Computed values

Task: estimate the r2SCAN meta-GGA result for the (010) surface plane of Au$_{8}$Cu$_{2}$Pd$_{5}$Zr$_{5}$ (P2/c, no. 13) (remark: on (010), nearest to Cu).
Answer: energy of H2's fragments side by side in r2SCAN -0.67 eV

Q: What does r2SCAN meta-GGA give for the (010) surface plane of AcSi (Cmcm, no. 63) (remark: on (010), next to Ac)?
A: The energy of H2's fragments side by side in r2SCAN is -0.84 eV.

Task: estimate the r2SCAN meta-GGA result for the (110) surface plane of Zn$_{2}$Cu$_{2}$Rh$_{2}$Ge (I4/mmm, no. 139) (remark: on (110), next to Cu and Rh).
Answer: energy of H2's fragments side by side in r2SCAN -0.65 eV

Q: What does r2SCAN meta-GGA give for the (110) surface of In7AlSb8 (F-43m) (remark: on the In3AlSb4 side of (110), nearest to Al and Sb)?
A: The energy of H2's fragments side by side in r2SCAN is 0.24 eV.

Q: What does r2SCAN meta-GGA give for the (100) surface plane of NiSiTe (P2$_{1}$3, no. 198) (remark: on (100), next to Ni and Si)?
A: The energy of H2's fragments side by side in r2SCAN is 0.33 eV.

Q: What does r2SCAN meta-GGA give for the (001) surface plane of GaInNiYb (Pnma, no. 62) (remark: on (001), next to Ga, In and Yb)?
A: The energy of H2's fragments side by side in r2SCAN is -0.33 eV.

Task: estimate the r2SCAN meta-GGA result for the (10$\bar{1}$1) surface plane of CuGe$_{64}$ (R$\bar{3}$m, no. 166) (remark: on (10−11), next to Ge).
Answer: energy of H2's fragments side by side in r2SCAN -1.02 eV

Task: estimate the r2SCAN meta-GGA result for the (100) surface of β-PbO (Pbcm) (remark: on (100), next to O and Pb).
Answer: energy of H2's fragments side by side in r2SCAN 1.30 eV

Task: estimate the r2SCAN meta-GGA result for the (331) surface plane of In$_{3}$Au$_{7}$Pd$_{8}$ (Cmmm, no. 65) (remark: on (331), next to Au and Pd).
Answer: energy of H2's fragments side by side in r2SCAN -0.58 eV

Task: estimate the r2SCAN meta-GGA result for the (151) surface plane of Cu$_{6}$Pt$_{3}$Ge (Cmmm, no. 65) (remark: on (151), next to Cu and Pt).
Answer: energy of H2's fragments side by side in r2SCAN -1.04 eV

Task: estimate the r2SCAN meta-GGA result for the (110) surface plane of SnZn$_{3}$Cu$_{2}$Ni$_{2}$ (I$\bar{4}$2d, no. 122) (remark: on (110), next to Cu, Ni and Zn).
Answer: energy of H2's fragments side by side in r2SCAN -0.51 eV

Task: estimate the r2SCAN meta-GGA result for the (010) surface plane of ThSr$_{2}$O$_{4}$ (Pbam, no. 55) (remark: on (010), next to O, Sr and Th).
Answer: energy of H2's fragments side by side in r2SCAN -0.43 eV

Task: estimate the r2SCAN meta-GGA result for the (100) surface of Ca3Mo2O7 (Cmc21) (remark: on (100), next to Ca and O).
Answer: energy of H2's fragments side by side in r2SCAN -0.02 eV

Task: estimate the r2SCAN meta-GGA result for the (100) surface plane of MnLa$_{2}$O$_{4}$ (P4$_{2}$/ncm, no. 138) (remark: on (100), next to La, Mn and O).
Answer: energy of H2's fragments side by side in r2SCAN -0.65 eV

Task: estimate the r2SCAN meta-GGA result for the (100) surface plane of Th$_{3}$LaCN$_{3}$ (Pm$\bar{3}$m, no. 221) (remark: on the Th2CN side of (100), next to C and Th).
Answer: energy of H2's fragments side by side in r2SCAN -0.59 eV

Task: estimate the r2SCAN meta-GGA result for the (0001) surface plane of Al$_{2}$Tl$_{2}$Hf$_{5}$Sc$_{2}$C$_{4}$ (P$\bar{3}$m1, no. 164) (remark: on the Sc side of (0001), next to Sc).
Answer: energy of H2's fragments side by side in r2SCAN -2.20 eV

Q: What does r2SCAN meta-GGA give for the (2-1-14) surface of Ba21OSe6S8F12 (P31m) (remark: on the first side of (2−1−14), next to Ba and O)?
A: The energy of H2's fragments side by side in r2SCAN is -0.76 eV.

Task: estimate the r2SCAN meta-GGA result for the (001) surface of TlV3O6 (P21/m) (remark: on (001), next to Tl).
Answer: energy of H2's fragments side by side in r2SCAN 1.79 eV

Q: What does r2SCAN meta-GGA give for the (001) surface plane of Au$_{2}$PdZr (Pmmn, no. 59) (remark: on (001), nearest to Au)?
A: The energy of H2's fragments side by side in r2SCAN is -0.05 eV.

Task: estimate the r2SCAN meta-GGA result for the (101) surface plane of marcasite-type ruthenium diphosphide (remark: on (101), next to P and Ru).
Answer: energy of H2's fragments side by side in r2SCAN -0.88 eV

Q: What does r2SCAN meta-GGA give for the (101) surface of Rh3PdIn4 (I4/mmm) (remark: on the RhPdIn2 side of (101), next to Pd and Rh)?
A: The energy of H2's fragments side by side in r2SCAN is -0.37 eV.

Q: What does r2SCAN meta-GGA give for the (010) surface of Er6IrI10 (P-1) (remark: on (010), next to Er and Ir)?
A: The energy of H2's fragments side by side in r2SCAN is 0.03 eV.

Task: estimate the r2SCAN meta-GGA result for the (001) surface plane of In$_{24}$Ra$_{27}$RbOSe$_{19}$ (Cm, no. 8) (remark: on the Ra2Se side of (001), next to O and Ra).
Answer: energy of H2's fragments side by side in r2SCAN -0.34 eV

Q: What does r2SCAN meta-GGA give for the (010) surface plane of ZrLa$_{2}$CaO$_{6}$ (P2$_{1}$/c, no. 14) (remark: on (010), nearest to Ca and O)?
A: The energy of H2's fragments side by side in r2SCAN is -0.40 eV.

Task: estimate the r2SCAN meta-GGA result for the (0001) surface plane of Cu$_{8}$NiP$_{3}$ (P6$_{3}$, no. 173) (remark: on the first side of (0001), next to Cu and Ni).
Answer: energy of H2's fragments side by side in r2SCAN 0.32 eV

Task: estimate the r2SCAN meta-GGA result for the (001) surface of Co4AsP3 (P21/m) (remark: on (001), next to Co and P).
Answer: energy of H2's fragments side by side in r2SCAN -0.39 eV

Q: What does r2SCAN meta-GGA give for the (100) surface plane of half-Heusler SnPtZr (remark: on (100), next to Pt)?
A: The energy of H2's fragments side by side in r2SCAN is -0.84 eV.

Q: What does r2SCAN meta-GGA give for the (011) surface plane of MnBa$_{2}$O$_{3}$ (Pnma, no. 62) (remark: on (011), next to Ba and O)?
A: The energy of H2's fragments side by side in r2SCAN is -0.36 eV.

Task: estimate the r2SCAN meta-GGA result for the (110) surface plane of L21 SnCuNi$_{2}$ (remark: on (110), next to Cu and Ni).
Answer: energy of H2's fragments side by side in r2SCAN -0.60 eV